{"formula": "free-standing (110) slab of tetragonal (P42/nmc) HfO2 with 6 cation layers", "case": "indexed on a 3.6 × 3.6 × 5.2 Å cell, with 2 NH3 taken up on each face per 26 Å² cell", "xc": "PBEsol on r2SCAN+rVV10 geometries", "remark": "not checked against measurements; the film left that phase as it relaxed, and what it became depends on the search; the phase may yet survive in DFT; sensitive to the arrangement of H", "abs. face-to-face vacuum-level offset [eV]": 0.00}
{"formula": "free-standing ZrO2 slab (parent phase: monoclinic P21/c, orientation: (111), cation layers: 2)", "case": "with 4 H2O taken up on each face per 49 Å² cell", "xc": "PBEsol on r2SCAN+rVV10 geometries", "remark": "not checked against measurements; sensitive to the arrangement of H", "abs. face-to-face vacuum-level offset [eV]": 0.01}
{"formula": "free-standing Hf0.5Zr0.5O2 slab (parent phase: monoclinic P21/c, orientation: (-111), cation layers: 5)", "case": "Hf and Zr in alternate planes, with 2 × (O replaced by NH) on each face per 44 Å² cell", "xc": "r2SCAN+rVV10", "remark": "not checked against measurements; sensitive to the arrangement of H", "abs. face-to-face vacuum-level offset [eV]": 0.02, "IE shift vs. bare film (from bulk Ev, avg. of both faces) [eV]": -1.12}
{"formula": "free-standing α-Al2O3(01-12) slab (corundum, R-3c) with 8 cation layers", "case": "indexed on a 4.8 × 4.8 × 13.0 Å cell, with 2 HF taken up on each face per 24 Å² cell", "xc": "r2SCAN+rVV10", "remark": "not checked against measurements; sensitive to the arrangement of H", "abs. face-to-face vacuum-level offset [eV]": 0.00, "IE shift vs. bare film (from bulk Ev, avg. of both faces) [eV]": 2.56}
{"formula": "a free-standing (001) film of 6 cation layers cut from anatase (I41/amd) TiO2", "case": "2×2 cell, with 3 NH3 taken up on each face per 57 Å² cell", "xc": "PBEsol on r2SCAN+rVV10 geometries", "remark": "not checked against measurements; sensitive to the arrangement of H", "abs. face-to-face vacuum-level offset [eV]": 0.53}
{"formula": "a free-standing (110) film of 4 cation layers cut from rutile (P42/mnm) GeO2", "case": "2×1 cell, with 5 H2O taken up on each face per 36 Å² cell", "xc": "PBEsol on r2SCAN+rVV10 geometries", "remark": "not checked against measurements; some molecules are loosely bound and turn easily; sensitive to the arrangement of H", "abs. face-to-face vacuum-level offset [eV]": 0.00}
{"formula": "a free-standing (-201) film of 6 cation layers cut from β (C2/m) Ga2O3", "case": "indexed on a 12.2 × 3.0 × 5.8 Å cell, 2×1 cell, with 2 HF taken up on each face per 45 Å² cell", "xc": "PBEsol on r2SCAN+rVV10 geometries", "remark": "not checked against measurements; sensitive to the arrangement of H", "abs. face-to-face vacuum-level offset [eV]": 0.00}